First-principles data

compound; system; method; boron-oxygen distance in the activated complex (bond being broken) [Å]; modulus of the imaginary harmonic frequency of the transition structure on a rigid slab [1/cm]; net atomic Bader charges summed over the adsorbate in the transition state [e]; ZPE correction to the forward barrier [eV]
detachment of acac from BH₂ in BH₂OC(CH₃)(CHC(CH₃)(O))* on Mo(321), with both fragments remaining adsorbed; acac: acetylacetonate; rev-vdW-DF2; 2.00; 247; -1.81; -0.03
the reaction BO* → B* + O* on Si-terminated PtSi(011) (axes b < a < c); -; rev-vdW-DF2; 2.49; 203; -1.44; -0.05
the reaction BH2OH* → BH2* + OH* on Ru(0001); -; rev-vdW-DF2; 2.04; 346; -0.48; -0.05
BO* → B* + O* on Al-terminated θ-CuAl₂(001); -; rev-vdW-DF2; 2.25; 170; -3.13; -0.03
BO* dissociation to B* and O* on the Al/Ir-terminated IrAl(110) surface; -; rev-vdW-DF2; 2.01; 335; -1.05; -0.06
BO* dissociation to B* and O* on the Al/Co-terminated CoAl(110) surface; -; rev-vdW-DF2; 2.06; 209; -1.71; -0.04